Within hybrid DFT (HSE06), the fluorine-nitrogen pair (FO–NO) in cubic Y2O3 [Ia-3] (charge -1, spin 1/2, about C1 symmetry, nucleus: Y with 5 O at 2.23 to 2.36 Å and 1 F at 2.32 Å, with the most spin) (remark: hardly checked against measurements for such a metal; this charge is never the stable one; the orbital term is left out, and may be large; the isotropic part lacks core polarization) is found to have a smallest-magnitude principal component of A(⁸⁹Y) of -29.8 MHz, an yttrium-89 principal hyperfine coupling of intermediate magnitude of -31.0 MHz and a ⁸⁹Y hyperfine A-tensor eigenvalue of largest magnitude of -40.1 MHz.

Within HSE06 ΔSCF on r2SCAN+rVV10 geometries, an N atom (in F2N; bonded to 2 F, and to Ge of the surface) of reacted NF3 (split into F2N (on Ge) and F (on Ge)) on Ge(100)(2×1) with 0.5 ML OH and 0.5 ML H paired on each dimer, with OH confined to one side of the row (coverage 0.78 per nm²) (remark: not checked against measurements; other products may be lower; less sure, as electrons probably drifted into a level that the hole pulls down) is found to have a shift in N 1s core ionisation energy relative to nitrogen attached to 3 F in NF3 gas of -7.32 eV.

A C atom (in C3H8N; bonded to 2 H, C and N) of the adsorbed product of the step Hf(NEtMe)4 → Hf(NEtMe)3* + NEtMe* on bare α-quartz SiO2(0001) surface closed by Si–O–Si bridges (coverage 0.70 per nm²) was studied in r2SCAN on r2SCAN+rVV10 geometries (remark: the product may have lower forms), where its ground-state Bader charge of C equals 0.17 e, its final-state partial charge on C from Bader analysis, including the charge of the core hole equals -0.78 e and its change in adsorbate Bader electron population from the ground state to the core-hole state (overestimates electron transfer) equals 0.12.

A surface Ti atom (bonded to 5 O, and to I of the adsorbate; 0.8 Å below the adsorbate-free surface's top heavy atom) beside reacted SiH2I2 (split into H2ISi (on O and Ti) and I (on Ti)) on clean (101)-oriented anatase-type TiO2 surface (coverage 0.86 per nm²) was studied in r2SCAN ΔSCF on r2SCAN+rVV10 geometries (remark: its lab check passed, but had no case like this; its calibration, in a metal, may not carry over; other products may be lower; less sure, as electrons probably drifted into a level that the hole pulls down; less sure for a transition metal in a compound), where its Ti 2p3/2 binding energy (referenced to the vacuum level of the adsorbate-free surface, calibrated to one measured line) equals 463.16 eV.

An osmium-for-titanium substitution (OsTi) in antiferrodistortive SrTiO3 (charge +2, spin 1, about C1 symmetry, nucleus: Os with 6 O at 1.87 to 1.96 Å, part of the defect and with the most spin) was studied in r2SCAN on HSE06 geometries (remark: some of the distortion may be the host's own), where its N↑ − N↓ in the atom's Voronoi cell equals 1.164 electrons.

Within RPBE//rev-vdW-DF2, Ir(hfac)(CO)2 adsorbed on Ir(111) precovered with 15.5 Zn per nm² (1.61 nm² cell, hfac: hexafluoroacetylacetonate) (remark: the same calculation in rev-vdW-DF2 missed its lab check on clean surfaces; it binds differently on the clean surface) is found to have an E_ads − E_ads(clean surface), positive if weaker of 1.19 eV.

Within DFT (r2SCAN), the nitrogen-silicon pair (NO–SiAl) in rhombohedral perovskite LaAlO3 (charge +4, C1 symmetry, further mode above the host's phonon bands: the only one, largest on an O with 2 Al and 3 La as neighbours) is found to have a mode frequency (harmonic) of 836 cm-1.

Pt [Fm-3m] (in tension along [111], other stresses relaxed) was studied in DFT (r2SCAN) (remark: a lower, probably false magnetic state was set aside; past the first instability in r2SCAN), where its deformation energy ΔE at 5% strain in tension equals 17.1 meV per atom, its deformation energy ΔE at 7.5% strain in tension equals 38.9 meV per atom, its deformation energy ΔE at 10% strain in tension equals 68.8 meV per atom, its deformation energy ΔE at 12.5% strain in tension equals 105.5 meV per atom, its deformation energy ΔE at 15% strain in tension equals 147.7 meV per atom and its deformation energy ΔE at 17.5% strain in tension equals 194.0 meV per atom.

A free-standing (10-10) slab, 1.17 nm thick, of Ru [P6_3/mmc] (10 atomic layers, both faces Ru-terminated and cut 0.78 Å above the next layer, with 8.7 F atoms/nm² adsorbed in an ordered layer on the top face) was studied in PBEsol on rescaled r2SCAN geometries (remark: functionals differ widely on its moments), where its maximum magnetic moment per atomic site equals 0.16 μB, its minimum local magnetic moment (negative if antiparallel to the largest) equals 0.00 μB and its sum of local magnetic moments per 11-atom cell equals 0.19 μB.

A Zn atom (bonded to 4 O at 1.85 to 2.07 Å) in amorphous In-Ga-Zn oxide (In:Ga:Zn = 1:4:1) (defect-free, quenched sample 7) was studied in DFT (r2SCAN) (remark: such values missed their lab check; a learned potential made the glass), where its ⁶⁷Zn quadrupolar coupling constant C_Q equals 40.1 MHz and its EFG asymmetry parameter η equals 0.58.

Within ωB97M-V/SMD//B3LYP-D4, the second intermediate in the aqueous cleavage of the Si-N bond of SiF3-NHBH2 (a cluster model of SiBN) by water (helped by H3PO4) (3 further explicit waters, etchant at 1 mol/L, associative path; at this point: adduct) is found to have a Wiberg bond order (WBO) of the silicon–nitrogen bond to the leaving group of 0.69, a net atomic charge of the silicon centre from intrinsic atomic orbitals of 1.97 e, an intrinsic atomic orbital (IAO) charge of the departing nitrogen of -0.96 e and a Wiberg bond order of the new Si–O bond of 0.65.

A recoiling O atom in HfO2 (monoclinic baddeleyite structure, axes a < b < c, β = 99°, bonded to 4 Hf, 192-atom cell at 0 K, kicked about 3° off the line of one of its bonds, away from that neighbour, 43° from pointing at a bonded neighbour, 129° from the c axis, on a line that passes 0.9 Å from the O atom 3.7 Å ahead, one trajectory after a recoil of 35.7 eV) was studied in r2SCAN molecular dynamics, where its PE at 27.46 fs, referenced to the perfect lattice equals 16.09 eV, its PE at 42.23 fs, referenced to the perfect lattice equals 19.68 eV, its PE at 62.63 fs, referenced to the perfect lattice equals 20.01 eV, its PE at 93.58 fs, referenced to the perfect lattice equals 25.44 eV, its PE at 140.97 fs, referenced to the perfect lattice equals 23.99 eV and its PE at 208.14 fs, referenced to the perfect lattice equals 20.59 eV.